Calculated properties

Mg4LaZn (#123) by MACE-MPA-0 (machine-learned potential) -> elastic stiffness c44 32.21 GPa, Poisson's ratio (Voigt–Reuss–Hill average) 0.301, isotropic aggregate VP 4.196 km s⁻¹, aggregate shear-wave velocity VS 2.240 km s⁻¹, Debye temperature derived from elastic moduli 257.8 K
MgAg2SnSe4 (#111) by SevenNet-l3i5 (machine-learned potential) -> elastic stiffness c44 15.92 GPa, Poisson's ratio (Voigt–Reuss–Hill average) 0.371, isotropic aggregate VP 3.507 km s⁻¹, aggregate shear-wave velocity VS 1.588 km s⁻¹, Debye temperature derived from elastic moduli 174.8 K
La3O4I (#123) by PET-MAD-S 1.6 (machine-learned potential) -> elastic stiffness c44 22.41 GPa, Poisson's ratio (Voigt–Reuss–Hill average) 0.270, isotropic aggregate VP 4.280 km s⁻¹, aggregate shear-wave velocity VS 2.403 km s⁻¹, Debye temperature derived from elastic moduli 290.3 K
Ti2SnO6 (#162) by SevenNet-l3i5 (machine-learned potential) -> elastic stiffness c44 105.3 GPa, Poisson's ratio (Voigt–Reuss–Hill average) 0.291, isotropic aggregate VP 7.819 km s⁻¹, aggregate shear-wave velocity VS 4.244 km s⁻¹, Debye temperature derived from elastic moduli 631.0 K
KBa2BiO (#123) by PBEsol -> elastic stiffness c44 25.13 GPa, Poisson's ratio (Voigt–Reuss–Hill average) 0.221, isotropic aggregate VP 3.535 km s⁻¹, aggregate shear-wave velocity VS 2.116 km s⁻¹, Debye temperature derived from elastic moduli 223.4 K
V2Al (#139) by MACE-MPA-0 (machine-learned potential) -> elastic stiffness c44 99.38 GPa, Poisson's ratio (Voigt–Reuss–Hill average) 0.287, isotropic aggregate VP 6.831 km s⁻¹, aggregate shear-wave velocity VS 3.731 km s⁻¹, Debye temperature derived from elastic moduli 513.1 K
ε-Fe2N-type V2C by PET-OMat-S (machine-learned potential) -> elastic stiffness c44 114.8 GPa, Poisson's ratio (Voigt–Reuss–Hill average) 0.304, isotropic aggregate VP 8.150 km s⁻¹, aggregate shear-wave velocity VS 4.325 km s⁻¹, Debye temperature derived from elastic moduli 647.3 K; vs experiment: VC0.5 (alloy, orthorhombic, Pbcn): Debye temperature = 490 K (calorimetric)
BeZnSn2As4 (I-4) by MACE-MPA-0 (machine-learned potential) -> elastic stiffness c44 38.40 GPa, Poisson's ratio (Voigt–Reuss–Hill average) 0.301, isotropic aggregate VP 4.414 km s⁻¹, aggregate shear-wave velocity VS 2.355 km s⁻¹, Debye temperature derived from elastic moduli 269.9 K
Ge3Si2C (P3m1) by SevenNet-0 (machine-learned potential) -> elastic stiffness c44 34.83 GPa, Poisson's ratio (Voigt–Reuss–Hill average) 0.330, estimated Vickers hardness (empirical correlation) 4.711 GPa, isotropic aggregate VP 5.296 km s⁻¹, aggregate shear-wave velocity VS 2.666 km s⁻¹, Debye temperature derived from elastic moduli 339.4 K
Hg2Ga2O5 (#160) by MACE-MPA-0+D3(BJ) (machine-learned potential) -> elastic stiffness c44 15.21 GPa, Poisson's ratio (Voigt–Reuss–Hill average) 0.408, isotropic aggregate VP 4.349 km s⁻¹, aggregate shear-wave velocity VS 1.718 km s⁻¹, Debye temperature derived from elastic moduli 245.0 K
TiPtGe (#189) by PET-MAD-S 1.6 (machine-learned potential) -> elastic stiffness c44 58.70 GPa, Poisson's ratio (Voigt–Reuss–Hill average) 0.356, isotropic aggregate VP 4.638 km s⁻¹, aggregate shear-wave velocity VS 2.192 km s⁻¹, Debye temperature derived from elastic moduli 292.7 K
MgAg2SiSe4 (#82) by PET-OMat-S (machine-learned potential) -> elastic stiffness c44 20.48 GPa, Poisson's ratio (Voigt–Reuss–Hill average) 0.351, isotropic aggregate VP 3.831 km s⁻¹, aggregate shear-wave velocity VS 1.836 km s⁻¹, Debye temperature derived from elastic moduli 208.1 K